DFT results

We ran SCAN on the neutral V$_{\mathrm{Ge}}$ defect (site 2 of 11) in Ge$_{11}$Sn (#6) (24-atom cell, Sn-rich) (remark: doubtful: it includes the strain energy of another functional's geometry) and found that its E$_f$ is 1.69 eV.